Simulation summary

DFT (r2SCAN) gives YZr2Cu6 (P6/mmm) an elastic constant C11 of 190 GPa, an elastic constant C12 of 115 GPa, an elastic constant C13 of 85.0 GPa, an elastic constant C33 of 112 GPa and an elastic constant C44 of 35.2 GPa.

r2SCAN+rVV10 gives Mn2CrVTe6 (manganese chromium vanadium telluride) (No. 146) an elastic constant C11 of 96.6 GPa, an elastic constant C12 of 39.1 GPa, an elastic constant C13 of 44.0 GPa, an elastic constant C33 of 78.0 GPa, an elastic constant C44 of 30.7 GPa and an elastic constant C14 of -3.0 GPa.